Calculated properties

| Crystal | Symmetry | System | Method | Remark | Result |
|---|---|---|---|---|---|
| nevskite (bismuth monoselenide) | - | uniaxial strain ε = -0.75% along [1-100] | r2SCAN+D3(BJ) | - | elastic strain energy 0.147 meV atom⁻¹; uniaxial normal stress (compression negative) -0.330 GPa |
| HfTi5C4 | P3m1 | under an applied pressure of 16 GPa | GGA-PBEsol | - | volume per atom 11.4 Å³/atom |
| Sc3AlO | Pm-3m | - | HSE | doubtful: it includes the strain energy of another functional's geometry | enthalpy of formation -1.50 eV atom⁻¹ |
| Sc4Sb3Se | Cmmm | (001) in-plane biaxial strain of +1% | GGA-PBEsol | - | DOS near E_F (about ±0.2 eV) 0.328 states/eV per atom; elastic strain energy 1.953 meV atom⁻¹; half-trace of the in-plane stress tensor (compression negative) 1.365 GPa |